Task: estimate the rev-vdW-DF2 result for an ordered monolayer of the phosphonic acid C4H11O3P (R-PO(OH)2 → RPO3H* + ½ H2, R = butyl) on bare TiC(100) (remark: this kind of calculation missed its lab check).
Answer: optimal packing density among 3.06, 3.57 and 4.29 (lowest energy per molecule) 3.57 molecules/nm²

Q: What does r2SCAN+rVV10 on rev-vdW-DF2 geometries give for an ordered monolayer of the carboxylic acid C11H5F17O2 (R-COOH → RCOO* + H*, R = 1H,1H,2H,2H-perfluorodecyl, H* on a surface anion) on bare tetragonal SrTiO3(001), TiO2-ended (remark: this kind of calculation missed its lab check)?
A: The optimal packing density among 1.65, 2.2 and 3.3 (lowest energy per molecule) is 1.65 molecules/nm².

Q: What does rev-vdW-DF2 give for an ordered monolayer of the thiol C11H25NS (R-SH → RS* + ½ H2, R = 11-aminoundecyl) on unmodified TiN (100) surface (remark: this kind of calculation missed its lab check)?
A: The optimal packing density among 3.2, 3.74 and 4.48 (lowest energy per molecule) is 4.48 molecules/nm².

Task: estimate the optB88-vdW on rev-vdW-DF2 geometries result for an ordered monolayer of the amine C12H27N (R-NH2 → RNH2*, R = dodecyl) on unmodified RuAl (110) surface (remark: this kind of calculation missed its lab check; r2SCAN+rVV10's magnetism here may be an artefact).
Answer: optimal packing density among 3.19, 3.99 and 5.32 (lowest energy per molecule) 3.19 molecules/nm²

Q: What does r2SCAN+rVV10 on rev-vdW-DF2 geometries give for an ordered monolayer of the carboxylic acid C11H5F17O2 (R-COOH → RCOO* + ½ H2, R = 1H,1H,2H,2H-perfluorodecyl) on bare Ti(0001) surface (remark: this kind of calculation missed its lab check; r2SCAN+rVV10's magnetism here may be an artefact; at one density or more, a carboxylate has bent over, and binds through its carbon too; at one density or more, without spin, though the layer may be magnetic)?
A: The optimal packing density among 2.25, 2.69 and 3.37 (lowest energy per molecule) is 2.25 molecules/nm².